DFT results

ordered Rb0.8K0.2H (R-3m); BEEF-vdW (remark: doubtful); harmonic average of the effective mass of holes over crystal directions 1.147 m0
InGa4AlP6 (P3m1); GGA-PBEsol; harmonic average of the effective mass of holes over crystal directions 0.326 m0; Voigt–Reuss–Hill shear modulus 45.95 GPa; modulus of elasticity (Hill average) 115.9 GPa; elastic modulus C11 147.1 GPa; elastic modulus C12 52.99 GPa
CuInAl2Ga2O8 (Imm2); r²SCAN (remark: doubtful: the gap is so narrow that the bands may be inverted); harmonic average of the effective mass of holes over crystal directions 4.429 m0
ordered RbCuTe0.5Se0.5 (Amm2); r²SCAN (remark: doubtful); harmonic average of the effective mass of holes over crystal directions 0.564 m0
LiAgGa2Te4 (I-42m); r2SCAN+D3(BJ); harmonic average of the effective mass of holes over crystal directions 0.291 m0
ordered Ba0.5Sr0.5SbO2Cl (Amm2); GAM; harmonic average of the effective mass of holes over crystal directions 3.001 m0; Voigt–Reuss–Hill shear modulus 17.09 GPa; modulus of elasticity (Hill average) 45.06 GPa; maximum phonon frequency at Γ (simulation cell) 563.8 1/cm; excess enthalpy over a mechanical mixture of Cmcm SrSbO2Cl and Cmcm BaSbO2Cl 3.313 meV per atom; ν_VRH 0.318
FrKAg2Te2 (P-3m1); r2SCAN+SOC; harmonic average of the effective mass of holes over crystal directions 0.145 m0
ordered AlP0.4Sb0.6 (I-4m2); GGA-PBEsol; harmonic average of the effective mass of holes over crystal directions 0.225 m0; Voigt–Reuss–Hill shear modulus 33.87 GPa; modulus of elasticity (Hill average) 86.43 GPa; elastic modulus C11 117.4 GPa; elastic modulus C12 28.22 GPa
CaPbGa2O5 (Cm); GGA-PBEsol; harmonic average of the effective mass of holes over crystal directions 1.241 m0; Voigt–Reuss–Hill shear modulus 49.63 GPa; modulus of elasticity (Hill average) 132.0 GPa; maximum phonon frequency at Γ (simulation cell) 732.1 1/cm; excess enthalpy over a mechanical mixture of Ima2 Ca2Ga2O5 and Ima2 Pb2Ga2O5 14.94 meV per atom; ν_VRH 0.330
Mg3Ta2O8 (R-3m); TASK (remark: doubtful); harmonic average of the effective mass of holes over crystal directions 2.530 m0
ordered LaAlSe1.5S0.5 (Cm); BEEF-vdW; harmonic average of the effective mass of holes over crystal directions 0.342 m0; Voigt–Reuss–Hill shear modulus 34.98 GPa; modulus of elasticity (Hill average) 87.07 GPa; maximum phonon frequency at Γ (simulation cell) 322.4 1/cm; excess enthalpy over a mechanical mixture of Pm LaAlSe2 and Pm LaAlS2 15.82 meV per atom; ν_VRH 0.244
CsKPH (P3m1); GGA-PBEsol; harmonic average of the effective mass of holes over crystal directions 1.405 m0; elastic modulus C11 25.62 GPa; elastic modulus C12 14.66 GPa; elastic modulus C13 3.95 GPa; elastic modulus C33 10.30 GPa
Sr2SnO3F2 (P4/nmm); r²SCAN; harmonic average of the effective mass of holes over crystal directions 1.424 m0
YGaO2S (P4mm); LDA; harmonic average of the effective mass of holes over crystal directions 0.690 m0
ordered Mg0.4Zn0.6S0.2Te0.8 (R3m); r2SCAN+rVV10; harmonic average of the effective mass of holes over crystal directions 0.328 m0
RbAgS (P63/mmc); vdW-DF3-opt2; harmonic average of the effective mass of holes over crystal directions 0.136 m0
NaLuPo2 (R-3m); WC; harmonic average of the effective mass of holes over crystal directions 0.171 m0
ordered Mg0.75Hg0.25Se0.5Te0.5 (R3m); LDA+U; harmonic average of the effective mass of holes over crystal directions 0.164 m0
AgGaGeSeS3 (P1); GGA-PBEsol (remark: doubtful); harmonic average of the effective mass of holes over crystal directions 1.729 m0
lanthanum scandium oxide (P-6m2); r2SCAN+D3(BJ); harmonic average of the effective mass of holes over crystal directions 1.541 m0
ordered Hg0.25Zn0.75Se0.75Te0.25 (Pmm2); r²SCAN; harmonic average of the effective mass of holes over crystal directions 0.197 m0
MgAg2TiSe4 (I-4); r²SCAN; harmonic average of the effective mass of holes over crystal directions 1.000 m0; Voigt–Reuss–Hill shear modulus 10.86 GPa; modulus of elasticity (Hill average) 30.44 GPa; elastic modulus C11 63.74 GPa; elastic modulus C12 46.22 GPa
PbHg2ZnTe4 (Pmm2); r²SCAN; harmonic average of the effective mass of holes over crystal directions 0.666 m0
Pb5S2Se3 (R3m); rev-vdW-DF2 (remark: doubtful: it relaxed to a cell whose proportions differ from the given one's by over 8%); harmonic average of the effective mass of holes over crystal directions 0.619 m0